DFT results

InAlP2 (space group P-4m2, No. 115), Ru interstitial defect (Ru_{i}) / DD-RSH-CAM / distance from the Ru atom to its nearest neighbour, P (charge +2) 2.54 Å / distance from the Ru atom to its nearest neighbour, Al (charge +1) 2.52 Å / distance from the Ru atom to its nearest neighbour, Al (charge 0) 2.46 Å / distance from the Ru atom to its nearest neighbour, P (charge -2) 2.47 Å